Computed values

| Compound | Space group | Case | Functional | Remark | Result |
|---|---|---|---|---|---|
| clean amorphous HfO$_2$ after addition of HCl at 2.5 nm⁻² | - | recoil ejection of Hf from the surface, Hf launched straight out along the surface normal, 5×Hf-O + 2×Hf-Cl bonds, 1.56 Å under the highest atom, A = 1.19 nm², T = 0 K | HSE06 on r2SCAN geometries | not checked against measurements; a learned potential made the glass | ΔE for removal of neutral Hf to infinity (all atoms frozen) 23.67 eV |
| alpha-quartz silica | P3$_2$21 | F at the O position complexed with Al at the Si position, most stable configuration of each charge state | HSE06 | not checked against measurements | minimum principal component of the elastic dipole tensor for q = 0 (positive = expansive) 0.7 eV; middle principal value of the elastic dipole tensor P$_{ij}$ at q = 0 (positive = expands the crystal) 1.7 eV; maximum eigenvalue of the elastic dipole tensor P$_{ij}$ for q = 0 (positive = expansive) 3.5 eV |